Calculated properties

InAlAsSb(100) surface [No. 31], 6.5 Å thin film
functional: LDA
remark: doubtful: it includes the strain energy of another functional's geometry
surface formation energy: 0.63 J m-2